DFT results

## wurtzite AlN [P63mc], B on Al's site next to interstitial N, charge +1, spin 1, about Cs symmetry, nucleus: Al with 4 N at 1.84 to 2.02 Å, 2.02 Å from the atom with the most spin
HSE06 results
remark: the ground state is unsure; the isotropic part lacks core polarization
principal ²⁷Al hyperfine value (smallest in size): 0.10 MHz
principal ²⁷Al hyperfine value (middle in size): 0.81 MHz
principal ²⁷Al hyperfine value (largest in size): 7.10 MHz